Calculated properties

the reaction RuCp(CO)2* → RuCp(CO)* + CO* on Ru(10-11) was studied in harmonic transition-state theory on rev-vdW-DF2 (remark: this method missed its lab check on barriers), where its log10 of the forward rate constant in s⁻¹ (200 °C) equals 11.7, its log10 of the forward rate constant in s⁻¹ (300 °C) equals 12.0, its log10 of the forward rate constant in s⁻¹ (400 °C) equals 12.3 and its log10 of the backward rate constant in s⁻¹ (300 °C, per site at unit coverages) equals 7.7.